First-principles data

According to r2SCAN meta-GGA, LiMg2SbP in Cmcm (wavelength: 1064, thickness: 10) has a reflectance difference between polarizations at 1064 nm of 89 points.

According to r2SCAN+rVV10, Ca<sub>2</sub>HfN<sub>2</sub> (calcium hafnium nitride) in No. 166 has a reflectance difference between polarizations at 1064 nm of 51 points.